Within r²SCAN+SOC, the (10-10) face of LaScNi2Sn2 (P-3m1) (3.8 Å thick film) is found to have a work function of 4.35 eV. An Al_{Li} center in lithium niobite (LiNbO2) (1 of 8 replaced) was studied in r²SCAN, where its lattice constant a equals 2.890 angstrom, its cell length c equals 10.49 angstrom, its doped-site bond distance d_avg, averaged over the 6 nearest neighbours equals 1.939 angstrom and its change in average atomic volume equals -0.071 %. Within HSE, an Al_{Zn} center (site 2 of 4) in Hg2Zn2S3Te (Pm) (1 of 8 replaced) is found to have a calculated ε(lowest unoccupied) − ε(highest occupied) of 0.000 eV. A V_{As}^{0} center (site 3 of 3) in Al7P2As3Sb2 (R3m) (supercell size: 56 atoms, reference: pure elements) was studied in LDA (remark: doubtful: it includes the strain energy of another functional's geometry), where its energy of formation equals 4.12 eV. Within r²SCAN, La2Fe2Al2C (C2/m) is found to have a lattice constant a of 11.33 angstrom, a b-axis length of 4.173 angstrom and a cell length c of 7.456 angstrom. CsHF2 (C2/m) was studied in optPBE-vdW (remark: doubtful), where its direction-averaged hole mass mh (harmonic mean) equals 3.533 mₑ. ZrTi2PdNi3P4 (Pm) was studied in r²SCAN, where its electronic DOS in a window of about ±0.4 eV centered on the Fermi energy equals 0.400 states/eV per atom and its Zr3PdNi3P4–Ti3PdNi3P4 mixing energy (Pm endmembers as reference) equals 16.49 meV/atom. Within r²SCAN, a Cd_{Ag} center in Zr2AgIn (P4/mmm) (1 of 8 replaced) is found to have a ΔE_sub of -0.16 eV. A C_{N} center in NaBa4B3N6 (Im-3m) (1 of 12 replaced) was studied in optB86b-vdW, where its total spin moment per cell equals 1 Bohr magnetons and its largest local spin magnetic moment μ_spin equals 0.272 Bohr magnetons. Within HSE, the (010) surface of TiSi (Cmcm) (14.0 Å film) is found to have a calculated Eg of 0.00 eV. As measured, bulk TiSi (Pnma) has a band gap of 0 eV (metallic, no gap). Within r²SCAN+SOC, a Nb_{Zr} center in HfZrMoZn (P4mm) (1 of 8 replaced) (remark: doubtful: it includes the strain energy of another functional's geometry) is found to have a ΔE_sub of 0.18 eV. The (100) face of ZrCoGe (P4/nmm) (13.3 Å thick film) was studied in vdW-DF2, where its surface energy γ equals 1.54 J m-2. The (100) surface of GdCuOSe (P4/nmm) (7.8 Å film) was studied in GGA-PBEsol, where its electron affinity equals 2.95 eV. Within GGA-PBEsol, Cr substituting for Ag in chalcopyrite AgGaS2 (I-42d) (1 in 8) is found to have a ΔE_sub of 0.77 eV. Within EV93, the (001) surface of YWN3 (Cmcm) (12.0 Å film) is found to have an electron affinity of 4.17 eV. The (100) face of Ag3Cu4 (I4/mmm) (4.2 Å thick film) was studied in GGA-PBEsol, where its surface energy γ equals 1.50 J m-2. Te substituting for Se in Ti3Se2 (I4/mmm) (1 in 10) was studied in r²SCAN+D3(BJ), where its electronic DOS in a window of about ±0.4 eV centered on the Fermi energy equals 0.572 states/eV per atom. Within HSE, a Zn_{Ga} center in Y2GaSi2 (P4/mbm) (1 of 6 replaced) is found to have a ΔE_sub of -0.03 eV. The (010) face of Sr2ScZrO6 (P2_1/c) (5.8 Å thick film) was studied in HISS (remark: doubtful: it includes the strain energy of another functional's geometry), where its surface energy γ equals 1.12 J m-2. Within OFR2, a Cd_{Pd} center (7-fold site) in Sr3PtPd8 (C2/m) (1 of 24 replaced) is found to have an electronic DOS in a window of about ±0.4 eV centered on the Fermi energy of 0.611 states/eV per atom. Within GGA-PBEsol, Zn2SSe (Cm) is found to have a lattice constant a of 20.18 angstrom, a b-axis length of 3.884 angstrom and a cell length c of 6.725 angstrom. The (110) face of CdHg2Se2Te (Cmc2_1) (6.6 Å thick film) was studied in sX-LDA, where its calculated Eg equals 1.79 eV. Within LDA, the (010) surface of SrCF (C2/m) (4.1 Å film) is found to have an electron affinity of 1.48 eV. A Ca_{Sr} center in BaSrPtZn (R3m) (1 of 7 replaced) was studied in r²SCAN+SOC (remark: doubtful: it includes the strain energy of another functional's geometry), where its ΔE_sub equals 0.03 eV.